formula, space group, theory, "mean relative phonon linewidth at 600 K (BTE, r2SCAN+U) [%]"
Ba2V3O9, No. 4, Boltzmann equation in r²SCAN+U, 11.76